First-principles data

[rev-vdW-DF2] platinum phosphide PtP2 (Pa-3), lattice parameters set to PtAs2 values: calculated minimum direct energy gap = 0.872 eV
[r²SCAN] Ir3Se2Te4 (C2/m): cell volume per atom = 23 Å³ per atom
[r²SCAN] hexagonal Ti5Si3: density of states within about 0.4 eV of the Fermi energy = 0.643 states/eV per atom
[HSE06+D3] BiZnPTe (R-3m), -1% (0001) biaxial strain: cell volume per atom = 25 Å³ per atom
[RS-DDH] C9H9ClO3 (P21), at 0.5 GPa: calculated band-gap energy = 5.9 eV
[rev-vdW-DF2] palladium chromium selenide PdCrSe4 (P2/m), magnetic ordering: ferromagnetic: calculated band-gap energy = 0.0 eV
[GGA-PBEsol] sodium strontium antimonide NaSrSb (P63/mmc), uniaxial ε_[1-100] = +1%, ε⊥ = 0: strain energy = 0.412 meV per atom, uniaxial stress σ (positive in tension) = 0.459 GPa
[r²SCAN] yttrium indium gallium nitride Y2InGa2N5 (I4mm): electron effective mass m* = 0.30 mₑ
[TM] lead manganese bismuth oxide Pb3MnBi2O9 (P-3m1): net spin moment = 0.2 Bohr magnetons per atom
[HSE06+D3] Hf2SnSSe5 (P3m1), (0001) in-plane biaxial strain of +2%, no out-of-plane cell relaxation: calculated minimum direct energy gap = 1.903 eV, hole eff. mass (directional harmonic avg.) = 0.304 mₑ, strain energy = 9.187 meV per atom, average in-plane stress (σxx + σyy)/2 (tensile > 0) = 2.695 GPa
[MACE-MPA-0 (machine-learned potential)] ordered Tl2Se0.5S0.5 (R-3m): bulk elastic modulus = 14 GPa
[HSE] magnesium scandium chromium oxide Mg2ScCrO6 (C2/m): highest spin moment of any atom = 1.227 Bohr magnetons